Calculations on Si2N2O (010) (Cmc21, No. 36) (5.5 Å thick film) with PBE0@PBE yield a theoretical minimum direct band gap of 4.902 eV.

With r²SCAN, we obtain for ReSTe (F-43m, No. 216) a theoretical minimum direct band gap of 0.771 eV.